DFT results

1. hexagonal Pd$_3$Cu$_3$Ag (space group P6$_3$/m, No. 176): r2SCAN meta-GGA mean Bader charge (Pd) -0.20 e, mean Bader charge (Cu) 0.20 e, mean Bader charge (Ag) -0.01 e
2. rhombohedral Rh$_{10}$GeAs$_4$ (space group R-3m, No. 166): r2SCAN meta-GGA states at the Fermi level per eV per atom of its element (Rh 4d) 0.45, states at the Fermi level per eV per atom of its element (Ge 4s) 0.080, states at the Fermi level per eV per atom of its element (Ge 4p) 0.19, states at the Fermi level per eV per atom of its element (As 4s) 0.037, states at the Fermi level per eV per atom of its element (As 4p) 0.16
3. monoclinic CaRhGe (space group P2$_1$/c, No. 14): r2SCAN meta-GGA volume 19.9 Å³/atom
4. orthorhombic Rh$_2$Al (space group Pnma, No. 62): r2SCAN meta-GGA unscreened plasma energy of free electrons 3.44 eV, least unscreened plasma energy over polarisations 2.56 eV, lowest plasmon 19.85 eV, plasmonic quality −ε1/ε2 at 633 nm 0.26, sunlight absorbed by an opaque piece 34 %, daylight through a 10 nm film 15 %
5. monoclinic NaFeAs$_2$O$_7$ (space group C2, No. 5): r2SCAN+U shifted to the HSE06 gap refractive index at 589 nm (at 22° from a) 1.85, refractive index at 589 nm (at 34° from c) 1.88, refractive index at 589 nm (along b) 1.89
6. RaPt2O6 (space group P-31m): r2SCAN meta-GGA nearest neighbours (Pt–O) 1.98 Å, nearest neighbours (Ra–O) 2.74 Å
7. orthorhombic ordered Ga$_{0.2}$Al$_{0.8}$P (space group Imm2, No. 44): GW (G0W0 from r2SCAN) calculated least direct gap 2.62 eV, quasiparticle weight at valence top 0.78, quasiparticle weight at conduction bottom 0.80, calculated band gap with spin-orbit coupling 2.56 eV, calculated least direct gap with spin-orbit coupling 2.62 eV
8. tetragonal AgZn$_2$AlSe$_4$ (space group I-42m, No. 121): r2SCAN meta-GGA electron mass (in the ab plane) 0.15 m_e, electron mass (along c) 0.15 m_e
9. trigonal NaLiNbCl$_6$ (space group P-31c, No. 163): r2SCAN+rVV10 energy of formation -1.83 eV/atom
10. MnPd3Cu2 (space group Cmmm): r2SCAN meta-GGA states at the Fermi level per eV per atom of its element (Mn 3d) 0.086, states at the Fermi level per eV per atom of its element (Pd 4d) 0.078, states at the Fermi level per eV per atom of its element (Cu 3d) 0.081
11. tetragonal Sr$_2$Ag$_3$ZnGa$_4$ (space group P-4m2, No. 115): r2SCAN meta-GGA bulk modulus 62 GPa
12. AgPdCl6 (space group C2/c): r2SCAN+rVV10 energy of formation -0.58 eV/atom
13. monoclinic Nb$_2$S (space group C2/m, No. 12): r2SCAN meta-GGA states at the Fermi level 0.55 per eV per atom
14. rhombohedral YPd$_2$Al (space group R-3m, No. 166): r2SCAN meta-GGA unscreened plasma energy of free electrons 6.26 eV, least unscreened plasma energy over polarisations 4.62 eV, lowest plasmon 12.01 eV, plasmonic quality −ε1/ε2 at 633 nm 0.37, sunlight absorbed by an opaque piece 34 %, daylight through a 10 nm film 42 %
15. cubic Mo$_3$Co$_2$N (space group P4$_1$32, No. 213): r2SCAN meta-GGA bulk modulus 279 GPa
16. monoclinic SrTi$_3$(BO$_3$)$_4$ (space group C2, No. 5): r2SCAN+U bulk modulus 157 GPa